{"formula": "rhombohedral ordered Mg0.5Hg0.5S0.75Te0.25", "sg": "R3m, rhombohedral", "xc": "PET-MAD-S 1.6 (machine-learned potential)", "remark": "without LO-TO splitting", "highest Γ-point phonon frequency [cm-1]": 366}
{"formula": "orthorhombic Hf2AlO5", "sg": "Cmcm, orthorhombic", "xc": "MACE-MPA-0 (machine-learned potential)", "remark": "without LO-TO splitting", "highest Γ-point phonon frequency [cm-1]": 653}
{"formula": "Ba2SbGeAs", "sg": "P21/m", "xc": "PET-OMat-S (machine-learned potential)", "remark": "without LO-TO splitting", "highest Γ-point phonon frequency [cm-1]": 228}
{"formula": "cubic YPdAu4", "sg": "F-43m, cubic", "xc": "DFT (PBEsol)", "remark": "without LO-TO splitting", "highest Γ-point phonon frequency [cm-1]": 247}
{"formula": "monoclinic C13H10N4S5", "sg": "C2, monoclinic", "case": "at 2 GPa", "xc": "rVV10", "remark": "without LO-TO splitting", "highest Γ-point phonon frequency [cm-1]": 3268}
{"formula": "Mg2AuGaSe4", "sg": "I-42m", "xc": "PET-MAD-S 1.6 (machine-learned potential)", "remark": "without LO-TO splitting", "highest Γ-point phonon frequency [cm-1]": 283}
{"formula": "tetragonal Y2W", "sg": "I4/mmm, tetragonal", "case": "at 8 GPa", "xc": "hybrid DFT (HSE06)", "remark": "without LO-TO splitting", "highest Γ-point phonon frequency [cm-1]": 202}
{"formula": "hexagonal Ba2AuNiSb2", "sg": "P-6m2, hexagonal", "xc": "DFT (r2SCAN)", "remark": "without LO-TO splitting", "highest Γ-point phonon frequency [cm-1]": 171}